distorted, bare (100) slab of cubic TaN, surface N atom (bonded to 5 Ta, and to W of the adsorbate; 0.5 Å below the adsorbate-free surface's top heavy atom) beside intact adsorbed WF6, coverage 0.65 per nm² by r²SCAN on r²SCAN+rVV10 geometries (remark: the thin slab distorts; the surface is metastable, as it has a lower form; a lower magnetic state wasn't used; a bond of the surface opens) => Bader charge of N (ground state) -1.68 e, Bader charge of N (with the core hole, counting its charge) -1.41 e